- Ti2SnGeO8 in Cmmm: GW (G0W0@r2SCAN) calculated min. direct gap 3.191 eV
- Mg4Cl3FAt4 in I-42m: rVV10 calculated min. direct gap 1.446 eV